DFT results

- CoSbSe (P2₁3, no. 198), spin polarisation off: DFT-r2SCAN E_f -0.27 eV per atom
- Ca₄N₃ (I4̄3d, no. 220): DFT-r2SCAN E_f -0.78 eV per atom
- As₂Cs₅Sb₂V₂ (C2/m, no. 12): r2SCAN+rVV10 E_f -0.57 eV per atom
- LuOF (lutetium oxide fluoride) (P4/nmm, no. 129): DFT-r2SCAN E_f -4.11 eV per atom
- GeKNdS₄ (P2₁, no. 4): HSEsol E_f -1.42 eV per atom
- Sr₃SiO₅ (strontium oxyorthosilicate) (I4/mcm, no. 140): DFT-PBE E_f -2.93 eV per atom
- GaSbSe3 (Pnma): r2SCAN+rVV10 E_f -0.46 eV per atom
- Li8La2Mg9 (R-3m): DFT-r2SCAN E_f -0.03 eV per atom
- Br₄K₂Te (P4/mmm, no. 123): DFT-r2SCAN E_f -1.26 eV per atom
- Fe₅O₈Zn (R3m, no. 160): r2SCAN+U E_f -1.66 eV per atom
- Cl₆KMn₄N (Pm, no. 6): r2SCAN+U E_f -1.45 eV per atom
- MnPt₂Ti (Fm3̄m, no. 225): DFT-r2SCAN E_f -0.80 eV per atom
- OsTa₃ (Pm3̄n, no. 223): DFT-PBE E_f -0.33 eV per atom
- rock-salt vanadium(III) nitride (Fm3̄m, no. 225): DFT-r2SCAN E_f -1.22 eV per atom [lab value: formation enthalpy = -52 kcal/mol (298 K)]
- SrFeO₃ (strontium ferrate(IV)) (C2/m, no. 12): DFT-r2SCAN E_f -2.20 eV per atom
- RhRu₃Si₄Sr₂ (C222, no. 21): DFT-r2SCAN E_f -0.81 eV per atom